First-principles data

At the DFT (PBE) level, NaAgAs (P63/mmc) shows an E_form of -0.2 eV atom⁻¹.
At the DFT (LDA) level, Sn3GeS4 (Cm) (remark: doubtful: it includes the strain energy of another functional's geometry) shows an E_form of -0.3 eV atom⁻¹.
At the DFT (PBE) level, Sn2Si5C2Ge5 (R3m, #160) shows an E_form of 0.4 eV atom⁻¹.
At the MACE-MPA-0 (machine-learned potential) level, LaCoPS (P4/nmm, #129) shows an E_form of -1.1 eV atom⁻¹.
At the DFT (r2SCAN) level, anti-NiAs-type niobium(III) nitride (starting from the NiAs-type structure) shows an E_form of -1.2 eV atom⁻¹. In experiments on NbN (phase not stated), the formation enthalpy is -59 kcal/mol, or -1.28 eV/atom (298 K).
At the DFT (PBEsol) level, PbLa2TiO6 (R-3, #148) shows an E_form of -2.9 eV atom⁻¹.
According to PBE+U, Eu4Ir7As6 (Im-3m, #229) has an E_form of -0.5 eV atom⁻¹.
At the DFT (LDA) level, NiAs-type chromium monoarsenide (P63/mmc, #194) shows an E_form of -0.1 eV atom⁻¹.